Calculated properties

When the reaction AlH2F* → AlH2* + F* on Al-terminated γ-TiAl(110) is calculated with harmonic transition-state theory on r²SCAN+rVV10//rev-vdW-DF2 (remark: the same calculation in rev-vdW-DF2 missed its lab check on barriers; a bond is so stretched that an adsorbate may be little more than its pieces; the slab's lower magnetic state isn't used), the log10 of the forward rate constant in s⁻¹ (200 °C) is 6.1, the log10 of the forward rate constant in s⁻¹ (300 °C) is 7.3 and the log10 of the forward rate constant in s⁻¹ (400 °C) is 8.2. When an O atom (bonded to 1 Ga and 2 Zn; 3.45 Å from the defect) at interstitial H (charge -1; as a hydroxyl; nearest metals Zn at 2.4 Å, Ga at 2.6 Å, Ga at 2.7 Å, Zn at 3.0 Å and Ga at 3.0 Å) in non-crystalline In–Ga–Zn oxide with [In]:[Ga]:[Zn] = 1:1:2 is calculated with LAK on r²SCAN geometries (remark: such values missed their lab check; a learned potential made the glass; metals trap two of the electrons, and in HSE06 such forms are almost never as stable as charge +1), the quadrupole coupling C_Q of ¹⁷O is 5.49 MHz. When a 5-layer stack of WS2 in AbA BcB CbC BcB CbC stacking (atomic planes listed from the bottom, A/B/C for anions and a/b/c for cations) is calculated with LDA (remark: not checked against measurements), the mean electrostatic potential at layer 2's atoms minus layer 1's (from the bottom) is -66.3 mV, the mean electrostatic potential at layer 3's atoms minus layer 2's (from the bottom) is -1.1 mV, the mean electrostatic potential at layer 4's atoms minus layer 3's (from the bottom) is 0.0 mV and the mean electrostatic potential at layer 5's atoms minus layer 4's (from the bottom) is -11.8 mV. We ran RPBE//rev-vdW-DF2 on the reaction Mo(acac)* + O* → Mo* + CH3C(O)2CHC(CH3)O* on Mo(110) (acac: acetylacetonate) (remark: only an estimate, as no saddle converged) and found that its activation barrier from the separately adsorbed reactants is 1.46 eV.